{"formula": "Ge(111), with one Cl on each top Ge atom", "case": "etch step (*Ge)2GeCl2 → the surface without it + GeCl2(g) (GeCl2 leaving; once the site has reacted with 1 HCl), 1.25 nm² cell", "xc": "HSE06-D3(BJ)//r2SCAN+rVV10", "remark": "r2SCAN+rVV10 missed its lab check on desorption; includes the strain of a crowded layer; its electronic state is in doubt", "overall reaction energy to the desorbed products [eV]": 1.58, "desorption energy of the gaseous reaction product [eV]": 0.67}